First-principles data

## Ag3 P1 Te4 in Pmn2$_1$
r2SCAN+rVV10 results
average Bader volume of Ag: 24.7 Å3
average Bader volume of P: 21.0 Å3
average Bader volume of Te: 35.6 Å3

## Ba1 In6 Sr5 in Cmmm
r2SCAN results
CIELAB lightness: 81
a* coordinate in CIELAB color space: 0.00
b* (CIELAB color): -4
chroma C*: 4

## Pd9 Sb2 Sn1 in P4/mmm
r2SCAN results
Pd–Pd nearest-neighbor distance: 2.83 Å
d$_{NN}$(Pd–Sb): 2.83 Å
d$_{NN}$(Pd–Sn): 2.83 Å

## Lu1 Mn1 O3 in P6$_3$cm
r2SCAN+U results
number of electrons in occupied 5d states per Lu atom: 1.2
Lu 5d-band center vs. VBM (occupied states): -3.50 eV
number of electrons in occupied 4f states per Lu atom: 14
Lu 4f-band center vs. VBM (occupied states): -2.08 eV
number of electrons in occupied 3d states per Mn atom: 4.9
Mn 3d-band center vs. VBM (occupied states): -3.22 eV

## Ir1 O6 Sr4 in R$\bar{3}$c
r2SCAN results
bulk modulus B$_0$: 106 GPa

## Ca1 Cl6 Ru1 in C2/m
r2SCAN+rVV10 results
electron effective mass for density of states calculations: 16 m_e
conduction band effective density of states N$_c$ at 300 K: 1.6e+21 cm^-3
energy of the next same-spin conduction band above the lowest conduction band: 0.00 eV
effective hole mass: 5.3 m_e
hole DOS effective mass: 7.5 m_e
valence band effective density of states N$_v$ at 300 K: 5.2e+20 cm^-3

## Fe1 O6 Y3 in Cmc2$_1$
r2SCAN+U results
m*$_h$,∥c: 3.8 m_e
hole effective mass along a: 9.5 m_e
b-axis hole effective mass: 26 m_e

## Al1 Au1 Mn1 Pd1 in F$\bar{4}$3m
r2SCAN results
spontaneous magnetization: 0.82 T
P(E$_F$): -19 %

## orthorhombic Cs$_2$MoO$_4$
r2SCAN results
bulk modulus B$_0$: 22 GPa

## CaPdGa2 in Cmcm
r2SCAN results
R at λ = 450 nm: 54 %
R at λ = 550 nm: 50 %
R at λ = 633 nm: 57 %
R at λ = 650 nm: 57 %

## Sc1 Y1 Zn1 in P6$_3$/mmc
r2SCAN results
electronic DOS at the Fermi energy: 0.24 per eV per atom

## Cu2 In1 Zn1 in P4/mmm
r2SCAN results
real part of the dielectric function at 633 nm: -15
ε″(633 nm): 36

## Au4 Pd1 Ti1 in P2$_1$/m
r2SCAN results
average Bader volume of Ti: 10.0 Å3
average Bader volume of Pd: 16.2 Å3
average Bader volume of Au: 18.5 Å3

## Ba5 Co4 O21 Y8 in I4/m
r2SCAN+U results
density: 6.06 g/cm^3

## Cu2CdSiTe2S2 in Fmm2
r2SCAN results
cell volume per atom: 23.3 Å3/atom

## La2 Si2 Sr1 in P4/mbm
r2SCAN results
real part of the dielectric function at 633 nm: 1.7
ε″(633 nm): 19